First-principles data

Formula, Symmetry, Functional, Computed VBM–CBM gap [eV]
orthorhombic NiGe, Pnma, PBEsol+SOC, 0.00